DFT results

Calculations on AgS₂Y in #164 with r²SCAN yield a lowest optical phonon at the zone centre (negative if imaginary) of 16.99 cm⁻¹, a mean electronic relative permittivity of 7.369 and a long-wavelength refractive index (mean over directions) of 2.715. Calculations on NbWSiC3 in P3m1 with WC yield a density of states within about 0.2 eV of the Fermi level of 0.440 states/eV per atom. With DD-r²SCANH, we obtain for GeC in R3m a computed band gap of 2.98 eV. With r²SCAN, we obtain for AsCs₄P₃Si₂ in #8 a density of 3.679 g/cm³, a mean distance to the nearest neighbour of 2.791 Å, a lattice constant a of 16.07 Å, a lattice constant b of 6.256 Å, a lattice constant c of 7.586 Å and a β of the conventional cell of 116.6 °. Calculations on HfGeSi2O8 in Immm with r²SCAN yield a hole mass (harmonic mean over directions) of 1.517 m_e, a shear modulus (Hill average) of 148.7 GPa, a Young's modulus (Hill average) of 376.9 GPa, a Poisson's ratio (Hill average) of 0.268 and a longitudinal speed of sound in a polycrystal of 8.531 km/s. With HSE, we obtain for Ag₂CdGeSe₂Te₂ in #5 ((100) in-plane biaxial strain of -1.5%) a computed band gap of 0.75 eV. With r²SCAN+rVV10, we obtain for Cu₂MnSe₄Si in #121 a volume of 21.4 Å³/atom. With PET-OMat-S (machine-learned potential), we obtain for CTiV in #11 (remark: without LO-TO splitting) a top optical phonon of 679 cm-1.